First-principles data

Formula	Space group	Theory	Excess of the least direct gap over the band gap by DD-r2SCANH [eV]
LaOSe	Cmce	DD-r²SCANH with spin-orbit coupling	0.87
triclinic TiNbSbO₆	P1̄	DD-r²SCANH with spin-orbit coupling	0.00
orthorhombic SrZn₂O₃	Immm	DD-r²SCANH with spin-orbit coupling	0.66
orthorhombic Sc₂HfO₅	Cmcm	DD-r²SCANH with spin-orbit coupling	0.05